DFT results

BaFBr (P6̄m2, #187) was studied in DFT-PBEsol, where its lowest optical phonon at the zone centre (negative if imaginary) equals 84.51 cm⁻¹, its mean lattice thermal conductivity at 300 K equals 1.995 W/(m K), its lattice thermal conductivity across the c axis at 300 K equals 2.238 W/(m K), its lattice thermal conductivity along the c axis at 300 K equals 1.510 W/(m K) and its mean lattice thermal conductivity at 300 K with a single isotope of each element equals 2.004 W/(m K). Within DFT-PBEsol, ordered In₀.₇₅Ga₀.₂₅P₀.₂₅Sb₀.₇₅ (Pm, #6) (shear strain of +4.5% between the [001] and [010] directions) is found to have a lowest optical phonon at the zone centre (negative if imaginary) of 25.45 cm⁻¹. Within DFT-HSE06, YSc₃In₂N₆ (P3m1, #156) (+3% (101̄0) biaxial strain) is found to have a lowest optical phonon at the zone centre (negative if imaginary) of 63.11 cm⁻¹. Within PBEsol+D3, In₂S₃ (R3̄c, #167) is found to have a lowest optical phonon at the zone centre (negative if imaginary) of 58.99 cm⁻¹. Within HSE12, NbRhCu4 (F-43m) (at 3 GPa) is found to have a lowest optical phonon at the zone centre (negative if imaginary) of 89.57 cm⁻¹. Within PET-OMAD-S (machine-learned potential), In2Ga2AsSbP2 (Pm) (at 2 GPa) is found to have a lowest optical phonon at the zone centre (negative if imaginary) of 38.45 cm⁻¹. AgSbS (C2/m) (at 3 GPa) was studied in DFT-HSE06, where its lowest optical phonon at the zone centre (negative if imaginary) equals 31.92 cm⁻¹. Within DFT-PBEsol, NaIBr₂ (R3̄m, #166) is found to have a lowest optical phonon at the zone centre (negative if imaginary) of 54.38 cm⁻¹.